Computed values

CrNiCo4Al2 [R-3m, no. 166]
functional: optB88-vdW
density of electronic states g(E) within roughly 0.2 eV on either side of the Fermi level: 0.971 states/eV per atom
spin polarization ratio near the Fermi energy: 36.26 %
maximum local spin moment: 1.553 μB